Simulation summary

[DFT-HSE06] ferroelectric orthorhombic HfO2, aluminum dopant on a hafnium site neighboring a lanthanum dopant on a hafnium site: metastable (2-/1-) charge transition level above the VBM = 1.32 eV, metastable (2-/1-) charge transition level below the CBM = 4.77 eV